{"formula": "β-W (111) with a Pt6Si5 (001) overlayer", "xc": "r2SCAN+rVV10", "ideal work of separation (W_sep) [J/m2]": 5.48, "shortest nearest-neighbour distance across the interface [Å]": 2.49, "work function difference (film minus the substrate) [eV]": 0.78}
{"formula": "film of hexagonal NbN (10-10) on Cs2HgO2 (001)", "xc": "r2SCAN+rVV10 with HSE06 band edges", "remark": "this method failed a lab check: a barrier's change between two metals on one substrate", "electron Schottky barrier [eV]": 2.65, "hole Schottky barrier [eV]": 0.76}
{"formula": "crystalline HfTiN2 on amorphous Al2O3", "xc": "DFT (r2SCAN)", "remark": "a learned potential made the glass; this method failed its lab check", "effective work function (EWF) [eV]": 3.265}
{"formula": "GaSb (110) deposited on AgInSe2 (110)", "xc": "r2SCAN+rVV10", "remark": "not checked against measurements", "barrier height for holes going from the film to the substrate [eV]": 0.93, "barrier height for electrons going from the substrate to the film [eV]": 0.88}
{"formula": "Sn on AlGaSb2(001)", "xc": "DFT (r2SCAN)", "areal energy density of the interface [J/m2]": 0.18}
{"formula": "film of Ti3AlC (100) on BaHCl (001)", "xc": "r2SCAN+rVV10 with HSE06 band edges", "remark": "this method failed a lab check: a barrier's change between two metals on one substrate", "electron Schottky barrier [eV]": 1.17, "hole Schottky barrier [eV]": 3.27}
{"formula": "a-HfO2–crystalline W interface, interfacial oxygen 2 nm⁻²", "xc": "DFT (r2SCAN)", "remark": "a learned potential made the glass", "work function of the separated electrode [eV]": 5.020, "work of adhesion Wad for rigid separation [J/m2]": 2.618}
{"formula": "Ti dopant on the interfacial Ni site of the NiGe(010)/Ge(001) contact", "case": "1.55 × 10¹⁴ atoms per square centimeter", "xc": "hybrid DFT (HSE06)", "remark": "a coarse k-mesh; an idealized interface; the same calculation in r2SCAN failed its lab check", "change in n-type Schottky barrier height (doped − undoped) [eV]": 0.00}